Simulation summary

an O vacancy with 2 Y in place of 2 Hf beside it near the interface of monoclinic HfO2(001) on amorphous SiO2, 0.7 Å into the monoclinic HfO2 from interface 1
functional: HSE06 hybrid DFT
remark: one site in one model
net spin magnetic moment in charge state -1: 1 Bohr magnetons
largest atomic Hirshfeld spin population, on Y, charge state -1: 0.37 Bohr magnetons

interstitial H near the interface of SiO2 on relaxed Si0.5Ge0.5(001), 1.0 Å into the amorphous SiO2 from interface 2, bonded to 1 Ge + 1 Si at charge +1, bonded to 1 Si at charge -1
functional: HSE06 hybrid DFT
remark: one site in one model; a metastable level; this method missed its lab check; includes rebonding
vertical charge transition level above the Si$_{0.5}$Ge$_{0.5}$ VBM (charge +1 → 0): 0.91 eV
relaxation energy after the vertical transition from charge +1 to 0: 0.32 eV
vertical charge transition level above the Si$_{0.5}$Ge$_{0.5}$ VBM (charge 0 → +1): 0.08 eV
relaxation energy after the vertical transition from charge 0 to +1: 0.51 eV
offset ΔQ of the potential energy minima in the configuration coordinate diagram, +1/0: 4.5 amu^½ Å